{"compound": "ZnCo2MnC", "space_group": "No. 123", "method": "DFT-r2SCAN", "principal EFG component Vzz at the Mn site [×10²¹ V/m²]": -9.43, "asymmetry parameter of the electric field gradient at Mn": 0.00, "magnitude of the Mn quadrupole coupling constant [MHz]": 75.2, "highest Mn NQR frequency [MHz]": 22.6, "principal EFG component Vzz at the Co site [×10²¹ V/m²]": -7.99, "asymmetry parameter of the electric field gradient at Co": 0.28}